Computed values

TiTaCo2 in P4/mmm by DFT (r2SCAN) => Curie point Tc 436 K, magnetic transition temperature (MFA) 529 K, paramagnetic Curie–Weiss temperature 529 K, width of the magnon spectrum 330 meV
LaCrMoO6 in P-31c by r2SCAN+U shifted to the HSE06 gap => refractive index at 589 nm (E ⊥ c) 2.41, refractive index along the c axis at 589 nm 2.27
Ta2Fe3Si in P63/mmc by DFT (r2SCAN) => maximum local spin magnetic moment μ_spin within a sphere 2.13 Bohr magnetons, stabilization energy of the best altermagnetic state over the best competing magnetic state -235 meV per magnetic atom
C24H24Cl2CuN8O10 in P-1 by r2SCAN+rVV10 => average volume per atom 10 Å³ per atom
AgInTeS in I212121 by r2SCAN + spin-orbit coupling => energy separation between the VBM and the split-off band 0.37 eV, valence-band spin splitting 0.00 meV, valence-band spin-splitting constant 0.17 eV Å, conduction-electron spin splitting 0.00 meV, SOC-induced spin-splitting parameter α (conduction band) 0.07 eV Å
Y3In4Ge in I4/mcm by DFT (r2SCAN) => average volume per atom 25 Å³ per atom
NiRh5Ga6 in C2/m by DFT (r2SCAN) => nearest-neighbour Rh–Ga distance 2.54 Å, nearest-neighbour Ni–Ga distance 2.56 Å
Cs5Rb3Br8 in R-3m by r2SCAN+rVV10 => ΔE(VB1–VB2) 0.00 eV